{"formula": "ordered Cd0.5Zn0.5Se", "sg": "P-4m2, tetragonal", "xc": "PBE+D4", "volume [A^3/atom]": 25.8}
{"formula": "SrPbTi2O6", "sg": "I-42m, tetragonal", "case": "at 8 GPa", "xc": "DFT-PBEsol", "volume [A^3/atom]": 11.5}
{"formula": "Ba6ZrSnO2", "sg": "P4/mmm, tetragonal", "xc": "SevenNet-0 (machine-learned potential)", "softest optical mode frequency at q = 0 (negative if unstable) [cm⁻¹]": 35.41}
{"formula": "NbBiCl", "sg": "P3m1, trigonal", "xc": "rev-vdW-DF2", "lattice parameter a [Å]": 3.254, "c-axis lattice parameter [Å]": 7.661, "ρ [g/cm3]": 7.972, "average distance from each atom to its closest neighbor [Å]": 2.708}
{"formula": "CaCd2ZnO4", "sg": "P1, triclinic", "xc": "DFT-PBE", "ρ [g/cm3]": 5.125, "average distance from each atom to its closest neighbor [Å]": 2.110, "lattice parameter a [Å]": 6.720, "b lattice parameter [Å]": 6.742, "c-axis lattice parameter [Å]": 7.182}
{"formula": "In2GaAlO6", "sg": "Cm", "xc": "DFT-PBEsol", "lattice parameter a [Å]": 12.27, "b lattice parameter [Å]": 3.200, "c-axis lattice parameter [Å]": 5.952, "ρ [g/cm3]": 6.042, "average distance from each atom to its closest neighbor [Å]": 1.916, "angle between the a and c axes of the conventional cell [deg]": 96.65}
{"formula": "PdNi", "sg": "R-3m, rhombohedral", "case": "+0.75% biaxial strain in the (0001) plane", "xc": "DFT-PBEsol", "ε_zz (z normal to the (0001) plane) [%]": -0.558}
{"formula": "MnP-type NiSi", "sg": "Pnma", "case": "+2% uniaxial strain along [001], other dimensions held", "observed": "unstrained NiSi (Pnma): band gap 0 eV (metallic, no gap)", "xc": "DFT-PBE", "theoretical E_g [eV]": 0.00}